Calculated properties

According to r2SCAN+rVV10, HfO2 (polar orthorhombic Pca2₁) doped with Eu on 12.5% of the cation sublattice and charge-balanced by vacancies on 3.12% of O sites (fully relaxed, single Hf28Eu4O62 SQS) has an effective coordination number of Eu of 6.8, an average bond length of Eu of 2.328 Å, an effective coordination number of Hf of 6.5, an average bond length of Hf of 2.125 Å, an effective coordination number of O of 3.3 and an average bond length of O of 2.139 Å.